Crystal  Case  Theory  Remark  Result
a-InGaZnO (In:Ga:Zn = 1:1:2)  O atom (bonded to 2 In and 2 Zn; to 2 In and 1 Zn without the defect; 2.56 Å from the defect) at an O vacancy holding one H (charge -1; as H on metal; the missing O was bonded to 2 In and 2 Zn; nearest metals Zn at 1.7 Å, Zn at 2.0 Å, In at 2.1 Å, In at 2.1 Å and In at 3.1 Å)  LAK on r2SCAN geometries  such values missed their lab check; a learned potential made the glass; it may ionize in a larger cell; metals trap two of the electrons, and in HSE06 such forms are almost never as stable as charge +1  C_Q (e²qQ/h) of ¹⁷O -1.63 MHz
amorphous In-Zn-O with In:Zn = 1:2  O atom (bonded to 2 In and 2 Zn; 3.39 Å from the defect) at an O vacancy holding one H (charge -1; as H on metal; the missing O was bonded to 4 Zn; nearest metals Zn at 1.7 Å, Zn at 1.7 Å, Zn at 1.9 Å, Zn at 2.3 Å and Zn at 3.2 Å)  LAK on r2SCAN geometries  such values missed their lab check; a learned potential made the glass; it may ionize in a larger cell; metals trap two of the electrons, and in HSE06 such forms are almost never as stable as charge +1; the sign means little, as η is near 1  C_Q (e²qQ/h) of ¹⁷O 2.57 MHz
amorphous In-Ga-O with In:Ga = 2:1  O atom (bonded to 2 In and 1 Ga; 3.71 Å from the defect) at an O vacancy holding one H (charge -1; as H on metal; the missing O was bonded to 3 In and 1 Ga; nearest metals In at 1.9 Å, Ga at 2.1 Å, In at 2.1 Å, In at 2.6 Å and In at 3.3 Å)  HSE06 on r2SCAN geometries  such values missed their lab check; a learned potential made the glass; the structure isn't a minimum in HSE06; it may ionize in a larger cell; metals trap two of the electrons, and in HSE06 such forms are almost never as stable as charge +1  C_Q (e²qQ/h) of ¹⁷O 5.49 MHz
amorphous Ga-Zn-O with Ga:Zn = 1:2  O atom (bonded to 1 Ga and 2 Zn; 3.30 Å from the defect) at an O vacancy (charge +2; the missing O was bonded to 4 Zn; nearest metals Zn at 2.2 Å, Zn at 2.6 Å, Zn at 2.8 Å, Ga at 3.1 Å and Zn at 3.3 Å)  HSE06 on r2SCAN geometries  such values missed their lab check; a learned potential made the glass; includes a lasting rearrangement of the glass  C_Q (e²qQ/h) of ¹⁷O 4.49 MHz
amorphous In-Ga-O with In:Ga = 1:2  O atom (bonded to 2 In and 1 Ga; to 2 In and 2 Ga without the defect; 3.10 Å from the defect) at interstitial H (charge +1; as a hydroxyl; nearest metals Ga at 2.2 Å, Ga at 2.4 Å, Ga at 2.5 Å, In at 2.9 Å and Ga at 3.3 Å)  r²SCAN  such values missed their lab check; a learned potential made the glass  C_Q (e²qQ/h) of ¹⁷O 4.41 MHz; EFG tensor asymmetry 0.54
a-InGaZnO (In:Ga:Zn = 3:1:1)  O atom (bonded to 1 In, 1 Ga and 1 Zn at 1.81 to 2.08 Å), sample 6, generated by quenching, no defect introduced  r²SCAN  such values missed their lab check; a learned potential made the glass  C_Q (e²qQ/h) of ¹⁷O 4.57 MHz; EFG tensor asymmetry 0.45
a-InGaZnO4 (cooling rate 3 K/ps)  O atom (bonded to 2 In and 1 Ga; to 2 In, 1 Ga and 1 Zn without the defect; 2.74 Å from the defect) at an O vacancy holding one H (charge +1; as H on metal; the missing O was bonded to 2 In and 2 Zn; nearest metals Zn at 1.9 Å, In at 2.0 Å, Zn at 2.3 Å, In at 2.4 Å and Ga at 3.4 Å)  LAK on r2SCAN geometries  such values missed their lab check; a learned potential made the glass  C_Q (e²qQ/h) of ¹⁷O -3.90 MHz
amorphous In-Zn-O with In:Zn = 1:1  O atom (bonded to 4 In at 2.08 to 2.59 Å), sample 5, generated by quenching, no defect introduced  r²SCAN  such values missed their lab check; a learned potential made the glass  C_Q (e²qQ/h) of ¹⁷O 2.66 MHz; EFG tensor asymmetry 0.86
a-InGaZnO (In:Ga:Zn = 5:1:6)  O atom (neighbours Ga at 2.00 Å (which has 5 O), Zn at 2.01 Å (4 O), In at 2.06 Å (4 O), Zn at 2.06 Å (4 O); 1.72 Å from the defect) at an O vacancy (charge +2; the missing O was bonded to 2 In and 2 Zn; nearest metals Zn at 2.2 Å, In at 2.2 Å, Zn at 2.6 Å, In at 2.6 Å and Ga at 3.3 Å)  r²SCAN  such values missed their lab check; a learned potential made the glass; the sign means little, as η is near 1  C_Q (e²qQ/h) of ¹⁷O 2.20 MHz; EFG tensor asymmetry 0.92
amorphous In-Ga-Zn oxide (In:Ga:Zn = 1:3:6)  O atom (neighbours Zn at 1.90 Å (which has 4 O), Zn at 1.93 Å (3 O), Zn at 1.98 Å (2 O); 2.61 Å from the defect) at an O vacancy with one H 2.9 Å away (charge -1; as H on metal; the missing O was bonded to 1 Ga and 3 Zn; the metals nearest to the vacant site are Zn at 1.7 Å, Ga at 1.7 Å, Zn at 1.7 Å, Zn at 2.6 Å and Zn at 2.9 Å)  r²SCAN  such values missed their lab check; a learned potential made the glass; metals trap two of the electrons, and in HSE06 such forms are almost never as stable as charge +1  C_Q (e²qQ/h) of ¹⁷O 2.47 MHz; EFG tensor asymmetry 0.69
amorphous Ga-Zn oxide (Ga:Zn = 1:1)  O atom (bonded to 2 Ga and 1 Zn; 3.81 Å from the defect) at interstitial H (charge -1; as H on metal; nearest metals Zn at 1.7 Å, Zn at 1.7 Å, Ga at 2.6 Å, Ga at 3.0 Å and Zn at 3.4 Å)  HSE06 on r2SCAN geometries  such values missed their lab check; a learned potential made the glass; the structure isn't a minimum in HSE06; usually not the lowest form at this charge  C_Q (e²qQ/h) of ¹⁷O 5.77 MHz
amorphous In-Zn oxide (In:Zn = 2:1)  O atom (bonded to 4 In; 2.79 Å from the defect) at an O vacancy holding one H (charge -1; as H on metal; the missing O was bonded to 3 In; nearest metals In at 1.8 Å, In at 2.1 Å, In at 2.7 Å, In at 3.5 Å and In at 3.6 Å)  r²SCAN  such values missed their lab check; a learned potential made the glass; it may ionize in a larger cell; metals trap two of the electrons, and in HSE06 such forms are almost never as stable as charge +1  C_Q (e²qQ/h) of ¹⁷O -1.19 MHz; EFG tensor asymmetry 0.72